Within mTASK, a (010)-oriented surface of BeZnTe2 (Pmc21, No. 26) (14.3 Å thick film) is found to have an ionization energy of 5.25 eV.
Within r2SCAN, a (11-20) film of RaO (about 12 Å thick, with Sr for the outermost Ra) is found to have an ionization energy of 2.54 eV.
A (11-20)-oriented surface of CdZn2S2Se (R3m, No. 160) (7.9 Å thick film) was studied in MVS, where its ionization energy equals 6.43 eV.
A two-dimensional crystal of BiRhBr6 (C2, No. 5) (1L nanosheet) was studied in TM, where its ionization energy equals 6.41 eV.
Ta substituting for Mo in a sheet of MgTeMoO6 (1 in 4) was studied in BEEF-vdW, where its ionization energy equals 7.93 eV.
Within PBEsol+D3(BJ), the (001) surface of KBH4 (P42/nmc) (6.5 Å film) is found to have an ionization energy of 6.59 eV.
A slab model of the (001) surface of In2HfO5 (around 11 Å in thickness, indices relative to the ordered structure's axes, outermost In exchanged for V) was studied in TASK, where its ionization energy equals 3.99 eV.
Within WC, the (11-20) surface of LaNiSb (P63/mmc) (8.7 Å film) is found to have an ionization energy of 3.62 eV.